Calculations on the O 1s core level of Ba3W2O9 [R-3c] with HSE06 yield a core-level-to-VBM binding energy difference of 526.60 eV.
With r2SCAN + spin-orbit coupling, we obtain for electrons in Sr5Ta4O15 [P-3m1] a Seebeck coefficient (1e+18 cm⁻³ doping, 900 K) of -713 μV K⁻¹, a Seebeck coefficient (1e+19 cm⁻³ doping, 900 K) of -516 μV K⁻¹, a Seebeck coefficient (1e+20 cm⁻³ doping, 900 K) of -322 μV K⁻¹ and a Seebeck coefficient (1e+21 cm⁻³ doping, 900 K) of -156 μV K⁻¹.
With r2SCAN, we obtain for Mg2Sc3TiS8 [R-3m] (remark: has imaginary modes) a most negative phonon frequency of -158 1/cm.
Calculations on Al₄TiO₈ [C2/m, #12] with r2SCAN yield a linear thermal expansion coefficient αa at room temperature of 2.3 10⁻⁶/K, a thermal expansion coefficient along the b axis at room temperature of 6.6 10⁻⁶/K and a linear thermal expansion coefficient along the c axis at room temperature of 4.9 10⁻⁶/K.
With r2SCAN, we obtain for MgZnO2 [Pna21] a frequency ω of the strongest infrared-active mode of 429 1/cm, an IIR of the strongest band of 556 km/mol, a summed IR intensity ΣI_IR of 1998 km/mol and a maximum polar-mode LO frequency ωLO of 670 1/cm.
Calculations on holes in AlTaO4 [C2/m] with r2SCAN + spin-orbit coupling yield a Seebeck coefficient (1e+18 cm⁻³ doping, 300 K) of 712 μV K⁻¹, a Seebeck coefficient (1e+19 cm⁻³ doping, 300 K) of 514 μV K⁻¹, a Seebeck coefficient (1e+20 cm⁻³ doping, 300 K) of 318 μV K⁻¹ and a Seebeck coefficient (1e+21 cm⁻³ doping, 300 K) of 141 μV K⁻¹.
Calculations on MgGa₂TeO₆ [C2/c, #15] with r2SCAN yield a mean vibrational wavenumber of the Mg sublattice of 308 1/cm, a mean vibrational wavenumber of the Ga sublattice of 248 1/cm, a mean vibrational wavenumber of the Te sublattice of 181 1/cm and a mean vibrational wavenumber of the O sublattice of 452 1/cm.
Calculations on AgCuF₃ [P1̄, #2] with r2SCAN (remark: without LO-TO splitting) yield a highest Γ-point phonon frequency of 489 1/cm.
With HSE06 + spin-orbit coupling, we obtain for holes in BaSn₂F₆ [C2/c, #15] a Seebeck coefficient (1e+18 cm⁻³ doping, 300 K) of 682 μV K⁻¹, a Seebeck coefficient (1e+19 cm⁻³ doping, 300 K) of 484 μV K⁻¹, a Seebeck coefficient (1e+20 cm⁻³ doping, 300 K) of 287 μV K⁻¹ and a Seebeck coefficient (1e+21 cm⁻³ doping, 300 K) of 107 μV K⁻¹.
With r2SCAN+rVV10 and r2SCAN, we obtain for Cd₂Sn₂AsP₃ [C2, #5] (remark: signs depend on the cell's orientation) an e34 component of the piezoelectric stress tensor of -0.06 C m⁻² and an e36 component of the piezoelectric stress tensor of -0.07 C m⁻².
Calculations on electrons in AuSeO3 [P-1] with HSE06 + spin-orbit coupling yield a Seebeck coefficient (1e+18 cm⁻³ doping, 300 K) of -644 μV K⁻¹, a Seebeck coefficient (1e+19 cm⁻³ doping, 300 K) of -447 μV K⁻¹, a Seebeck coefficient (1e+20 cm⁻³ doping, 300 K) of -258 μV K⁻¹ and a Seebeck coefficient (1e+21 cm⁻³ doping, 300 K) of -119 μV K⁻¹.
Calculations on CoGaRhO₄ [P4₁22, #91] (temperature: 300 K) with r2SCAN+U yield a cubic anharmonic force as a percentage of the harmonic force at classical thermal displacements of 14, a 4ph percentage of the scattering rate of heat-carrying modes of 3 and a percentage contribution of tunneling to thermal conductivity of 1.
With HSE06, we obtain for Mn₄OF₆ [P4₂/nmc, #137] an electronic dielectric constant of 2.65, a refractive index n of 1.63, a birefringence δ of 0.013, a sub-gap reflectivity R of 0.057 and a clamped-ion polarisability of 11.2 Å³ per formula unit.
Calculations on holes in zirconium oxysulfide [P2₁3, #198] with r2SCAN + spin-orbit coupling yield a Seebeck coefficient (1e+18 cm⁻³ doping, 900 K) of 736 μV K⁻¹, a Seebeck coefficient (1e+19 cm⁻³ doping, 900 K) of 538 μV K⁻¹, a Seebeck coefficient (1e+20 cm⁻³ doping, 900 K) of 342 μV K⁻¹ and a Seebeck coefficient (1e+21 cm⁻³ doping, 900 K) of 164 μV K⁻¹.
With HSE06 + spin-orbit coupling, we obtain for holes in wurtzite InAs [P63mc] a Seebeck coefficient (1e+18 cm⁻³ doping, 600 K) of 378 μV K⁻¹, a Seebeck coefficient (1e+19 cm⁻³ doping, 600 K) of 332 μV K⁻¹, a Seebeck coefficient (1e+20 cm⁻³ doping, 600 K) of 163 μV K⁻¹ and a Seebeck coefficient (1e+21 cm⁻³ doping, 600 K) of 67 μV K⁻¹.
With r2SCAN, we obtain for Ba₃HfZr₂O₉ [P3̄m1, #164] (temperature: 300 K) a phonon frequency below which 50% of the heat is carried for a grain size of 100 nm of 123 1/cm and a phonon frequency below which 90% of the heat is carried for a grain size of 100 nm of 301 1/cm.